Calculated properties

TaNb5N6 in R32, at 3 GPa | DFT (PBE) | volume: 11 Å³/atom